First-principles data

Within HSE06, Al₂Au₃PdZr₂ (P3m1) is found to have an enthalpy of formation of -0.71 eV atom⁻¹.
Within r2SCAN, Ni₁₂Pt₃Fe (P4/mmm) is found to have an a of 3.602 Å, a unit cell dimension c of 14.34 Å, a mass density of 12.01 g cm⁻³, an avg. NN distance r_NN of 2.517 Å, a minimum distance from Pt to its nearest neighbors of 2.547 Å and a d_max from Pt to its first coordination shell of 2.583 Å.